Simulation summary

hP12-WB2 (#194), substitutional fluorine on the boron site (site 3 of 3), on 1 of 32 sublattice sites; HSE06; density of states within about 0.4 eV of the Fermi energy 0.212 states/eV per atom
MgMoF5 (C2/c), Na substituting for Mg, 1 in 4; HSE06 (remark: not the ground state); calculated largest Eg near the Fermi energy 2.436 eV; cell spin magnetic moment 11 μB; maximum spin magnetic moment on a single atom 1.934 μB
Ba3Ir4In4 (#121), neutral nitrogen interstitial, 33-atom simulation cell, with respect to the elemental phases; r2SCAN; formation energy E_f 0.4 eV
Mn2CoSb (#216), (110) surface, thickness t = 8.3 Å; SCAN+rVV10 (remark: doubtful); vacuum work function 4.5 eV